Calculated properties

crystal  space group  system  theory  remark  result
RuCuZnSn  F-43m, No. 216  -  HSEsol  doubtful: differences from other cells or methods may come from unequal k-meshes, smearings or other settings  softest optical mode frequency at q = 0 (negative if unstable) 123.3 1/cm
Cs5ClI4  Immm  -  DFT-r2SCAN  -  softest optical mode frequency at q = 0 (negative if unstable) 11.72 1/cm; average high-frequency dielectric constant 2.580; static refractive index n(0) averaged over directions 1.606
MoPt2  Immm  -1.5% uniaxial strain along [100]  DFT-HSE06  -  softest optical mode frequency at q = 0 (negative if unstable) 112.4 1/cm
Au5In  P4/mmm, No. 123  -  DFT-HSE06  -  softest optical mode frequency at q = 0 (negative if unstable) 36.72 1/cm
BaPdSn  P63/mmc, No. 194  -  DFT-r2SCAN  -  softest optical mode frequency at q = 0 (negative if unstable) 45.98 1/cm
L12 CrNi3  Pm-3m, No. 221  uniaxially strained by -2% along [001]  SevenNet-l3i5 (machine-learned potential)  -  softest optical mode frequency at q = 0 (negative if unstable) 156.7 1/cm
GaAl2As2Sb  I-4m2  +2.25% uniaxial strain along [100]  DFT-r2SCAN  -  softest optical mode frequency at q = 0 (negative if unstable) 69.15 1/cm; lattice thermal conductivity (κxx + κyy + κzz)/3 at 300 K 34.25 W m⁻¹ K⁻¹; lattice thermal conductivity perpendicular to the c axis at 300 K 37.89 W m⁻¹ K⁻¹; average κL at 300 K (isotopically pure) 34.97 W m⁻¹ K⁻¹
HfV3N2  Amm2  on the lattice of HfZr3N2  DFT-r2SCAN  doubtful  softest optical mode frequency at q = 0 (negative if unstable) -150.2 1/cm